First-principles data

a-Si3N4 with 4.3 NH2/nm² and 4.3 NH/nm², reaction [C9H21NO3Si]H* + Hf(NMe2)4 → [C9H21NO3Si]Hf(NMe2)3* + HNMe2 (Hf(NMe2)4 = tetrakis(dimethylamido)hafnium) at a full inhibitor layer of (3-aminopropyl)triethoxysilane (bound by APTES → SiC9H22NO3* + H*; 1.7 per nm²), less one molecule per cell,, 1.16 nm² cell | rev-vdW-DF2//r2SCAN+rVV10 (remark: not checked against measurements; its edge-sharing tetrahedra may be unusually reactive; one patch of a glass that a learned potential made; the slab has a lower form) | E_TS − E(separated reactants): 0.73 eV | barrier height measured from the adsorbed state: 1.46 eV | reaction energy before product desorption, relative to the separated reactants: 0.15 eV | reaction energy from the separated reactants to the separated products: -0.14 eV
Si(100)-(2×1), with one NH2 and one H on each dimer, and every NH2 on the same side of the row, reaction [C4H9S]* + Ru(tmm)(CO)3 → [C4H9S]Ru(tmm)(CO)2* + CO (Ru(tmm)(CO)3 = tricarbonyl(trimethylenemethane)ruthenium) at a full inhibitor layer of butanethiol (bound by BuSH + NH2* → C4H9S* + NH3; 3.4 per nm²), 1.18 nm² cell, gas at 10 Pa | transition-state theory on optB88-vdW//r2SCAN+rVV10 (remark: not checked against measurements; a spectator ligand has slipped on or left its metal; an unconfirmed saddle; with estimated vibrations) | log10 of the net turnover frequency in s⁻¹ at 150 °C, neglecting competing reactions: -16.6 | log10 of the net turnover frequency in s⁻¹ at 250 °C, neglecting competing reactions: -13.5 | log10 of the net turnover frequency in s⁻¹ at 350 °C, neglecting competing reactions: -11.3
bare W(110), MoCl5 adsorbed on a full inhibitor layer of imidazole (bound by imidazole → C3H3N2* + ½ H2; 6.1 per nm²), less one molecule per cell,, 1.48 nm² cell, gas at 10 Pa | transition-state theory on optB88-vdW//r2SCAN+rVV10 (remark: not checked against measurements; each molecule is taken to wait as the bound ion; the adsorbed precursor is ionized, so this holds only at about one per cell; the inhibitors move aside, over an unknown barrier; with estimated vibrations) | log10 θ_mol,eq (fractional, non-reactive) at 400 °C: 0.0
OH-terminated amorphous HfO2 (6.7 OH nm⁻²), reaction Hf(OiPr)4 → Hf(OiPr)3* + OiPr* (Hf(OiPr)4 = tetraisopropoxohafnium), 2.39 nm² cell | r2SCAN+rVV10 (remark: this method missed its lab check on barriers; one patch of a glass that a learned potential made; other bonds change too; the saddle may be that of another motion) | barrier height measured from the adsorbed state: 1.53 eV | E_TS − E(separated reactants): -1.94 eV
clean ruthenium (10-10) surface, reaction MoCl5 → MoCl4* + Cl* at a full inhibitor layer of aniline (bound by aniline → C6H6N* + ½ H2; 3.3 per nm²), less one molecule per cell,, 0.92 nm² cell, gas at 10 Pa | transition-state theory on optB88-vdW//r2SCAN+rVV10 (remark: not checked against measurements; its electronic state is in doubt; r2SCAN+rVV10's magnetism here may be an artefact; the inhibitors move aside, over an unknown barrier; the product can fall back, so it assumes a further step that takes 1 s; with estimated vibrations) | log10 of the net turnover frequency in s⁻¹ at 250 °C, neglecting competing reactions: 0.8 | log10 of the net turnover frequency in s⁻¹ at 400 °C, neglecting competing reactions: 0.6 | log10 of the net turnover frequency in s⁻¹ at 550 °C, neglecting competing reactions: 0.5
bare TiN(100), reaction [CH3O]* + Mo(CO)6 → [CH3O]Mo(CO)5* + CO at a full inhibitor layer of trimethoxy(propyl)silane (bound by Si(nPr)(OMe)3 → SiC5H13O2* + CH3O*; 1.7 per nm²), less one molecule per cell,, 1.78 nm² cell | optB88-vdW//r2SCAN+rVV10 (remark: not checked against measurements; other bonds change too) | reaction energy before product desorption, relative to the separated reactants: -1.40 eV | reaction energy from the separated reactants to the separated products: -0.32 eV
bare Mo(110), reaction MoF6 → MoF4* + F* + F* at a full inhibitor layer of bis(dimethylamino)dimethylsilane (bound by SiMe2(NMe2)2 → SiC6H17N2* + ½ H2; 2.0 per nm²), 1.54 nm² cell | rev-vdW-DF2//r2SCAN+rVV10 (remark: not checked against measurements; its electronic state is in doubt; the inhibitors move aside, over an unknown barrier) | reaction energy before product desorption, relative to the separated reactants: -3.40 eV
Cu2O(100) with 5.6 bridging OH per nm² (a model of copper's native oxide), reaction Ru(cymene)(chd) → C16H21Ru* + H* (by C-H scission, and then H2O leaves to the gas, taking the surface's OH with it; Ru(cymene)(chd) = (1,3-cyclohexadiene)(p-cymene)ruthenium), 1.43 nm² cell | optB88-vdW//r2SCAN+rVV10 (remark: r2SCAN+rVV10 missed its lab check on barriers; a lower path may exist; crowded by its periodic images) | barrier height measured from the adsorbed state: 1.61 eV
OH-terminated amorphous SiO2 (4.1 OH nm⁻²), reaction O-H* + CoCp(CO)2 → O-Co(CO)2* + CpH (CoCp(CO)2 = dicarbonyl(cyclopentadienyl)cobalt) at a full inhibitor layer of acetic acid (bound by AcOH + OH* → C2H3O2* + H2O; 3.4 per nm²), 1.45 nm² cell | optB88-vdW//r2SCAN+rVV10 (remark: not checked against measurements; one patch of a glass that a learned potential made; the slab has a lower form) | reaction energy before product desorption, relative to the separated reactants: 1.10 eV | reaction energy from the separated reactants to the separated products: 1.21 eV
model Ru native oxide: disordered RuO2 overlayer on Ru(0001), 3.8 OH per nm², reaction O-H* + Hf(NMe2)4 → O-Hf(NMe2)3* + HNMe2 (Hf(NMe2)4 = tetrakis(dimethylamido)hafnium) at a full inhibitor layer of acetylacetone (enol) (bound by Hacac + OH* → C5H7O2* + H2O; 2.5 per nm²), less one molecule per cell,, 1.57 nm² cell, gas at 10 Pa | transition-state theory on r2SCAN+rVV10 (remark: not checked against measurements; an unconfirmed saddle; one patch of a glass that a learned potential made; other bonds change too; with estimated vibrations) | log10 of the net turnover frequency in s⁻¹ at 150 °C, neglecting competing reactions: 4.1 | log10 of the net turnover frequency in s⁻¹ at 250 °C, neglecting competing reactions: 4.1 | log10 of the net turnover frequency in s⁻¹ at 350 °C, neglecting competing reactions: 4.0
hydroxylated monoclinic ZrO2(-111), with 4.5 bridging OH per nm², carrying the product of O-H* + Ru(cymene)(chd) → O-Ru(cymene)(chd·H)*, reaction Ru(cymene)(chd·H)* + H2 → RuH(cymene)* + chd·H2, 1.33 nm² cell, gas at 10 Pa | transition-state theory on r2SCAN+rVV10 (remark: not checked against measurements; a lower path may exist) | Arrhenius activation energy E_a with the adsorbed state as initial state, T = 250 °C: 0.79 eV | log10 A (s⁻¹), reaction from the adsorbed state, 250 °C: 12.6 | log10 of the surface reaction rate constant relative to the adsorbed state, k in s⁻¹, T = 250 °C: 5.0 | log10 of the rate constant of the reverse reaction in s⁻¹ at 250 °C: 10.6 | log10 of the reactive uptake coefficient at 250 °C: -11.4
amorphous WO3 with 4.1 OH per nm² (a model of tungsten's native oxide), carrying the product of O-H* + Ru(EtCp)(NC4H4) → O-Ru(EtCp)* + pyrrole, reaction Ru(EtCp)* + H2 → RuH(EtCp)* + H* (with that H on an atom that held the fragment), 1.46 nm² cell | r2SCAN+rVV10 (remark: one patch of a glass that a learned potential made; the reference surface relaxed to a lower form) | length of the new H-O bond in the product: 0.97 Å | length of the new Ru-H bond in the product: 1.60 Å
bare TaN(100) (cubic, distorted), MoCl5 adsorbed on a full inhibitor layer of bis(dimethylamino)dimethylsilane (bound by SiMe2(NMe2)2 → SiC4H12N* + C2H6N*; 1.3 per nm²), less one molecule per cell,, 1.54 nm² cell | rev-vdW-DF2//r2SCAN+rVV10 (remark: not checked against measurements; its electronic state is in doubt; the ideal slab's distortion is peculiar to this cell) | adsorption energy of the intact molecule, negative when bound: -7.55 eV
amorphous MoO3 with 4.1 OH per nm² (a model of molybdenum's native oxide), reaction O-H* + MoCl5 → O-MoCl4* + HCl at a full inhibitor layer of bis(dimethylamino)dimethylsilane (bound by SiMe2(NMe2)2 + H* → SiC4H12N* + C2H7N; 2.0 per nm²), 1.46 nm² cell | rev-vdW-DF2//r2SCAN+rVV10 (remark: not checked against measurements; one patch of a glass that a learned potential made) | reaction energy before product desorption, relative to the separated reactants: -0.61 eV | reaction energy from the separated reactants to the separated products: -0.37 eV
pristine (100) surface of TiC, reaction RuCp2 → Ru(C5H5)* + C5H5* (RuCp2 = bis(cyclopentadienyl)ruthenium), 1.21 nm² cell, gas at 10 Pa | transition-state theory on r2SCAN+rVV10 (remark: this method missed its lab check on sticking probabilities; a lower path may exist; a structure isn't fully relaxed; the path was followed in a higher electronic state; with estimated vibrations) | log10 of the net turnover frequency in s⁻¹ at 150 °C, neglecting competing reactions: -17.4 | log10 of the net turnover frequency in s⁻¹ at 250 °C, neglecting competing reactions: -14.0 | log10 of the net turnover frequency in s⁻¹ at 350 °C, neglecting competing reactions: -11.7 | log10 of the net turnover frequency in s⁻¹ at 450 °C, neglecting competing reactions: -10.1
wurtzite ZnO(0001) surface hydroxylated with 5.6 OH/nm² at bridging sites, reaction Hf(NEtMe)4 → Hf(NEtMe)3* + NEtMe* (with further changes of bonds; Hf(NEtMe)4 = tetrakis(ethylmethylamido)hafnium), 1.08 nm² cell | r2SCAN+rVV10 (remark: crowded by its periodic images; the polar slab has an unscreened field) | Bader charge of the reacting Zn atom at the transition state: 1.24 e | Bader charge of the reacting O atom at the transition state: -1.31 e | Bader charge of the reacting Hf atom at the transition state: 2.57 e | Bader charge of the reacting N atom at the transition state: -1.17 e
OH-terminated amorphous InGaZnO4 (6.9 OH nm⁻²), bis(cyclopentadienyl)ruthenium adsorbed, 1.16 nm² cell | transition-state theory on r2SCAN+rVV10 (remark: not checked against measurements; one patch of a glass that a learned potential made; the slab has a lower form) | Arrhenius parameter E_a of molecular desorption at 250 °C: 0.90 eV | log10 A (s⁻¹), molecular desorption, 250 °C: 16.5 | decadic logarithm of the molecular desorption rate constant in s⁻¹ at 150 °C: 5.8 | decadic logarithm of the molecular desorption rate constant in s⁻¹ at 250 °C: 7.9 | decadic logarithm of the molecular desorption rate constant in s⁻¹ at 350 °C: 9.3 | decadic logarithm of the molecular desorption rate constant in s⁻¹ at 450 °C: 10.2
bare Rh(111), HfCl4 adsorbed on a full inhibitor layer of (dimethylamino)trimethylsilane (bound by SiMe3(NMe2) → SiC5H14N* + ½ H2; 2.0 per nm²), 0.99 nm² cell | optB88-vdW//r2SCAN+rVV10 (remark: not checked against measurements; it binds more strongly between the inhibitors; its electronic state is in doubt; r2SCAN+rVV10's magnetism here may be an artefact) | adsorption energy of the intact molecule, negative when bound: -0.86 eV
clean copper (111) surface, reaction C5H7N2* + H2 → IMe + H* at a full inhibitor layer of 1,3-dimethylimidazol-2-ylidene (bound by IMe → C5H7N2* + ½ H2; 3.4 per nm²), 1.48 nm² cell | optB88-vdW//r2SCAN+rVV10 (remark: r2SCAN+rVV10 missed its lab check on layers' densities and losses) | reaction energy before product desorption, relative to the separated reactants: -0.76 eV | reaction energy from the separated reactants to the separated products: 0.55 eV | reaction energy between isolated reactants and isolated products, surface annealed: 0.42 eV | E_des of the gaseous product: 1.31 eV
bare Cu(111) versus 4H-SiC(0001), with one H on each top Si atom, initial uptake of tetrakis(ethylmethylamido)hafnium with no inhibitor, precursor at 10 Pa | transition-state theory on optB88-vdW//r2SCAN+rVV10 (no better than guessing on published processes) (remark: r2SCAN+rVV10 missed its lab check on sticking probabilities; first steps on ideal surfaces, not a film's selectivity; this approach missed its lab check on selectivity; uptake on Cu(111) may be too high; uptake on H-terminated SiC may be too low) | log₁₀ of the Cu(111)-to-H-terminated SiC uptake rate ratio at 150 °C: 21.0 | log₁₀ of the Cu(111)-to-H-terminated SiC uptake rate ratio at 250 °C: 18.6 | log₁₀ of the Cu(111)-to-H-terminated SiC uptake rate ratio at 350 °C: 16.7
clean TiSi2(001) with the C54 structure, tris(acetylacetonato)ruthenium adsorbed, 1.57 nm² cell | optB88-vdW//r2SCAN+rVV10 (remark: not checked against measurements; crowded by its periodic images; the adsorbed molecule has a nearly broken bond; the slab has a lower form) | adsorption energy of the intact molecule, negative when bound: -6.59 eV